α-cristobalite SiO2(101) with 4.9 single silanols per nm², band of the Si-O stretch of OH bonded to Si (mixed with the motion of the slab's own bonds; bend of OH bonded to Si; the lower in wavenumber of 2 such; one mode per cell) at the reacting site before the step Zn-O-H* + Hf(NMe2)4 → Zn-O-Hf(NMe2)3* + HNMe2 (earlier: ZnMe2 binds at O-H and loses Me as CH4, then H2O replaces the grafted group's Me with OH, releasing CH4), 1.6 nm² cell by r2SCAN+rVV10 => mean length of the stretching bonds 1.628 Å, Cartesian force constant between the bond's two atoms (along the bond) 26.6 eV/Å², share of the named motion in the band 66 %